DFT results

PBEsol predicts that the (001) surface of Ba2HfO4 (I4/mmm) (20.3 Å film) has a calculated min. direct gap of 3.109 eV.